DFT results

Task: estimate the r2SCAN+rVV10 result for C₁₀H₁₀O₇ (P1̄).
Answer: conduction-band effective mass at 6° from the a axis 2.9 mₑ, m_e* (21° from [001]) 5.3 mₑ and electron effective mass at 6° from the normal to the ac plane 16 mₑ